| crystal | space group | system | method | result |
|---|---|---|---|---|
| Cs2S3 | Cc | P substituting for S (4-fold site), 1 in 18 | DFT (PBEsol) | unit-cell parameter a 7.618 angstrom; b 10.94 angstrom; cell parameter along the c axis 7.994 angstrom; mean dopant-site bond length (CN = 2) 2.084 angstrom; relative variation of the volume per atom 0.557 % |
| Sr₂CuO₂I₂ | - | 2D form | DFT (PBE) | unit-cell parameter a 4.064 angstrom; vertical height h between the lowest and highest atoms 6.903 angstrom |